Computed values

PbCdTe₂ (P4/mmm) was studied in SG4, where its energy of formation equals -0.27 eV per atom.

Within SOGGA, BaCa2Ag3O6 (C2/m) is found to have an energy of formation of -1.49 eV per atom.

Within r²SCAN, GaIr₃Ge₂ (P6/mmm) (remark: doubtful: it includes the strain energy of another functional's geometry) is found to have an energy of formation of -0.24 eV per atom.

Within HSE06, Ca₃AsClBr₂ (P4/mmm) is found to have an energy of formation of -2.03 eV per atom.

SrCaAu2Si2 (P-3m1) was studied in OFR2, where its energy of formation equals -0.67 eV per atom.

Within LDA, GaZnTi (P6₃/mmc) (remark: doubtful: it includes the strain energy of another functional's geometry) is found to have an energy of formation of -0.39 eV per atom.

Sn₂MgBaO₆ (R3) was studied in PBEsol, where its energy of formation equals -2.16 eV per atom.

ordered Nb₀.₅Ta₀.₅VC₂ (C2/m) was studied in SCAN (remark: doubtful: it includes the strain energy of another functional's geometry), where its energy of formation equals -0.56 eV per atom.

Within r2SCAN+rVV10, PdSeBr (C2/m) is found to have an energy of formation of -0.48 eV per atom.

Al₅CoWTi₃ (P4mm) was studied in PBEsol, where its energy of formation equals -0.35 eV per atom.

Within HSE06, AlZn₂Ba₄ (R3̄m) is found to have an energy of formation of -0.09 eV per atom.

Within SCAN, PtTe₂ (platinum ditelluride) (P6₃mc) (remark: doubtful: it includes the strain energy of another functional's geometry) is found to have an energy of formation of -0.54 eV per atom. In the lab, PtTe2 (P-3m1) shows a formation enthalpy of -14 kcal/mol (298 K).

Within BEEF-vdW, IrV₃N (Pm3̄m) is found to have an energy of formation of -0.70 eV per atom.

Within BLYP, Sn₃AgNi₂Pd₆ (C2/m) (remark: doubtful: it includes the strain energy of another functional's geometry) is found to have an energy of formation of -0.13 eV per atom.

Within r²SCAN, FeMoTi₆ (I4/mmm) is found to have an energy of formation of -0.01 eV per atom.

Within RPA@r2SCAN, YGaO3 (Pm-3m) is found to have an energy of formation of -2.78 eV per atom.

Within rev-vdW-DF2, PdGeSe₄ (P2/m) is found to have an energy of formation of -0.22 eV per atom.

PbZnCu₂S₄ (Ama2) was studied in PBEsol, where its energy of formation equals -0.34 eV per atom.

NiLa₂P (Pnma) was studied in r²SCAN, where its energy of formation equals -1.01 eV per atom.

Cd5MgSSe5 (P3m1) was studied in r²SCAN, where its energy of formation equals -0.88 eV per atom.

Within PBEsol, NbScPbBaO₆ (R3) is found to have an energy of formation of -2.83 eV per atom.

SrPdGe3 (I4mm) was studied in BEEF-vdW, where its energy of formation equals -0.51 eV per atom.

Ga₂In₅N₇ (R3m) was studied in r²SCAN, where its energy of formation equals -0.18 eV per atom.

ordered In₀.₂Al₀.₈P₀.₈Sb₀.₂ (R3m) was studied in PBEsol, where its energy of formation equals -0.37 eV per atom.